DFT results

Within DFT (r2SCAN), Na₂MnSnI₆ [R3] is found to have a formation energy per atom of -1.11 eV per atom. Within hybrid DFT (HSE06), GaAl₂P₂As [Imm2] is found to have a formation energy per atom of -0.63 eV per atom. Ni₂AuCu [Cmmm] was studied in DFT (PBEsol), where its formation energy per atom equals 0.11 eV per atom. MAX-phase niobium germanium carbide was studied in PET-OMat-S (machine-learned potential), where its formation energy per atom equals -0.57 eV per atom. YAgPb₂S₄ [P2/m] was studied in PET-OMat-S (machine-learned potential), where its formation energy per atom equals -0.89 eV per atom. NbTaB₂ [Pmc2₁] was studied in DFT (r2SCAN), where its formation energy per atom equals -0.86 eV per atom. ZnPd5As [P4/mmm] was studied in AM05, where its formation energy per atom equals -0.39 eV per atom. NbPd2Sn [Fm-3m] was studied in hybrid DFT (HSE06) (remark: doubtful: it includes the strain energy of another functional's geometry), where its formation energy per atom equals -0.46 eV per atom.